DFT results

Bi2CsF7 [Cmmm], (100) surface, 10.9 Å thick film by HSE06 => calculated Eg^dir 4.877 eV
Co2O4Rb5 [P-1], iridium dopant on a cobalt site (Ir_{Co}) (3-fold site), 1 out of 8 by r²SCAN => total spin magnetic moment of the cell 18 Bohr magnetons, largest atomic spin magnetic moment 2.349 Bohr magnetons
MoNb2Ti [Fm-3m] by LDA => average DOS within approximately ±0.2 eV of the Fermi level 1.507 states/eV per atom, mean Fermi velocity ⟨vF⟩ 4.438 10⁵ m/s
Ni2O4Sn [Fd-3m] by r²SCAN => cell volume per atom 11 A^3/atom